Calculated properties

Crystal, Symmetry, System, Theory, Remark, Result
ZrTaC, -, "film, in (110) orientation,, around 9 Å in thickness, indices relative to the ordered structure's axes", N12, -, N(E) within ~0.2 eV of EF 0.741 states/eV per atom
orthorhombic CaPdBi, Pnma, "(100)-oriented surface, 14.8 Å thick film", r2SCAN+SOC, -, N(E) within ~0.2 eV of EF 0.400 states/eV per atom
trigonal WAlN₂, P3m1, "(112̄0)-oriented surface, 7.5 Å thick film", optB86b-vdW, -, N(E) within ~0.2 eV of EF 0.206 states/eV per atom
tetragonal Ca₂Ir₂In, P4/mbm, "(100)-oriented surface, 10.3 Å thick film", r2SCAN+SOC, -, N(E) within ~0.2 eV of EF 0.519 states/eV per atom
orthorhombic In₃Se₂, Fdd2, "(100)-oriented surface, 12.1 Å thick film", PBEsol, -, N(E) within ~0.2 eV of EF 0.150 states/eV per atom
tetragonal V₃Mo₂Pd, P4/mmm, -, PBEsol, -, N(E) within ~0.2 eV of EF 1.037 states/eV per atom; isotropic shear modulus μ (Hill approximation) 68.26 GPa; VRH-averaged elastic modulus E 186.0 GPa; c11 370.8 GPa; c12 175.3 GPa; c13 143.1 GPa
orthorhombic CaMg₅Cu₂, Immm, "(010)-oriented surface, 4.1 Å thick film", PBEsol, doubtful, N(E) within ~0.2 eV of EF 0.766 states/eV per atom
orthorhombic Ge₂Si₂C, Imm2, -, HSE06, -, N(E) within ~0.2 eV of EF 0.038 states/eV per atom